DFT results

Q: What does LAK on r²SCAN geometries give for an H atom (neighbours Ga at 1.56 Å (which has 3 O), Ga at 1.91 Å (4 O); nearest O at 2.39 and 2.49 Å; H at 2.23 Å) at an O vacancy holding two H (charge 0; as two H on metals; the missing O was bonded to 4 Ga; nearest metals Ga at 1.6 Å, Ga at 2.1 Å, Ga at 2.3 Å, Ga at 2.3 Å and Ga at 3.2 Å) in amorphous In-Ga oxide (In:Ga = 1:2) (remark: such values missed their lab check, which had only other elements; a learned potential made the glass)?
A: The ²H QCC (C_Q) is 0.101 MHz and the quadrupolar asymmetry parameter ηQ is 0.14.

Task: estimate the r²SCAN+rVV10 result for initially bare α-quartz SiO2(0001), closed by siloxane bridges, after adsorbing 2.8 HF per nm² (1.44 nm² cell) (remark: a rebuilt layer, which a real surface needn't reach; from a provisional projection).
Answer: pre-modification mean ICOHP of the back bonds to O that survive, at surface Si that becomes bonded to 1 added F -9.12 eV and bond-averaged ICOHP for intact back bonds from surface Si with 1 added F to neighboring O, after modification -9.08 eV

Q: What does binary-encounter-Bethe (BEB) theory on Hartree-Fock orbitals with an ωB97M-V threshold give for gaseous GeHCl (name: chlorogermylene)?
A: The peak total electron-impact ionisation cross-section is 7.41 Å².

Q: What does LAK + defect scattering theory give for F_{i} in orthorhombic NiSi [Pnma, no. 62] (remark: not checked against measurements; a host atom left its site as it relaxed)?
A: The direction-averaged residual resistivity per atomic percent in the dilute limit is 19.5 μΩ cm per at.%.

Task: estimate the r²SCAN+rVV10//rev-vdW-DF2 result for Rh(acac)(CO)2 adsorbed on Al/Rh-terminated RhAl(110) (acac: acetylacetonate) (remark: the same calculation in rev-vdW-DF2 missed its lab check on binding energies).
Answer: ΔG_ads (harmonic approximation, 200 °C, 10 Pa) -1.66 eV, ΔG_ads (harmonic approximation, 300 °C, 10 Pa) -1.33 eV and ΔG_ads (harmonic approximation, 400 °C, 10 Pa) -1.01 eV

Q: What does PBE0-D3(BJ)//ωB97X-D3(BJ) give for the dissociative (e,2e) reaction of gas-phase BaO leading to O⁺ and atomic Ba (remark: not checked against measurements)?
A: The Eth (thermochemical, 0 K) is 19.54 eV.

Q: What does DFT (LDA) give for Cr-doped polar orthorhombic Hf0.5Zr0.5O2 (Pca2₁) with Cr on 6.25% of cation sites and charge-compensating vacancies on 1.56% of O sites (0 GPa, Hf15Zr15Cr2O63 quasirandom supercell, single configuration) (remark: not checked against measurements)?
A: The tr(ε∞)/3 is 5.45.

Q: What does r²SCAN ΔSCF on HSE06 geometries give for an O atom (bonded to 2 Si at 1.61 to 1.69 Å with an angle of 117°; 3.0 Å from the defect's centre; 0.4 Å into the amorphous SiO2 from the interface) at a Ge dangling bond (backed by two Si and one Ge) (charge -1; 1.0 Å into the Si0.5Ge0.5 from the interface) in a stack of SiO2 on the (001) surface of relaxed Si0.5Ge0.5 (remark: atoms' shifts narrowly missed their lab check; one small model of the interface; the alloy is an ordered stand-in)?
A: The defect-induced shift in the O 1s binding energy of the same atom is -0.56 eV.

Task: estimate the LAK + Boltzmann transport with a constant relaxation time result for monoclinic BiRe2O6 [C2/c, no. 15] (r2SCAN-relaxed structure, b < c < a) (remark: the same calculation in r2SCAN missed its lab check on Hall coefficients for a constant mean free path; so anisotropic that a polycrystal's value can lie far from the mean).
Answer: low-field ordinary Hall constant at 295 K, averaged over field directions (positive if hole-like) -5.80 ×10⁻¹⁰ m³/C

Task: estimate the hybrid DFT (HSE06) result for interstitial Li in ZrO2 [Pca21] (remark: the carriers may be the host's own; a lower state may be missing; this method missed its lab check on levels).
Answer: ZPL for capture of a valence-band hole (initial charge state 0) 4.98 eV, reorganisation energy λ for hole capture by a centre of charge 0 1.07 eV, mean energy of the phonons coupled to hole capture by a centre of charge 0 63 meV, Huang–Rhys factor (lower bound) for hole capture in the 0 charge state 17.0, classical barrier ΔEb for non-radiative hole capture in the 0 charge state 3.56 eV and peak emission energy Eem for hole capture at charge 0 (if radiative) 3.91 eV

Q: What does DD-r²SCAN give for Ga-site Tc in wurtzite gallium nitride [#186] (net spin 1 μB at charge +1 and 0 μB at charge 0)?
A: The donor level (+/0) above Ev is 2.63 eV and the donor level (+/0) below Ec is 1.06 eV.

Task: estimate the ωB97M-V//ωB97X-D3(BJ) result for the gas-phase dissociation InMe2(NH3)⁺ → InMe2 + NH3⁺ (remark: not checked against measurements).
Answer: 0 K dissociation energy 5.59 eV